First-principles data

an estimate of the branch point (r2SCAN+rVV10) gives HgCdS2 (space group I-42d) a height of the branch point above the valence-band top of 1.08 eV.
an estimate of the branch point (r2SCAN) gives MgZnIn2N2S2 (space group Pca21) a height of the branch point above the valence-band top of 1.53 eV.
an estimate of the branch point (r2SCAN) predicts that In4GaN5 (space group P21) has a height of the branch point above the valence-band top of 1.42 eV.
an estimate of the branch point (r2SCAN) predicts that In2TeO6 (indium tellurate) (space group P321) has a height of the branch point above the valence-band top of 3.04 eV.
an estimate of the branch point (r2SCAN+rVV10) predicts that TeO3 (space group R-3c) has a height of the branch point above the valence-band top of 3.13 eV.
an estimate of the branch point (r2SCAN) gives CdGeN2 (cadmium germanium nitride) (space group Pna21) a height of the branch point above the valence-band top of 1.83 eV.
an estimate of the branch point (r2SCAN+rVV10) gives Sr2Cd2SbAsF2 (space group R3m) a height of the branch point above the valence-band top of -0.58 eV.
an estimate of the branch point (r2SCAN+rVV10) gives Cd4OS3 (space group I-42m) a height of the branch point above the valence-band top of 1.46 eV.